We ran DFT-r2SCAN on Zr3FeCo2N in Fd-3m and found that its density is 7.49 g/cm³, its energy above competing phases is 21 meV/atom, its cohesive energy is 5.88 eV/atom and its states at Fermi level is 0.57 per eV per atom.

When Al1 O3 Ru1 in P21/c, monoclinic is calculated with DFT-r2SCAN, the density is 6.07 g/cm³, the energy above competing phases is 95 meV/atom, the cohesive energy is 5.78 eV/atom and the states at Fermi level is 0.19 per eV per atom.

We ran DFT-r2SCAN on Cu2 Ga1 S3 in Cc, monoclinic and found that its density is 4.46 g/cm³, its energy above competing phases is -4 meV/atom, its cohesive energy is 3.83 eV/atom and its states at Fermi level is 0.50 per eV per atom.

We ran DFT-r2SCAN on B2 Fe2 Ir1 Y1 in R-3m, rhombohedral and found that its density is 9.41 g/cm³, its cohesive energy is 5.94 eV/atom and its states at Fermi level is 0.347 per eV per atom.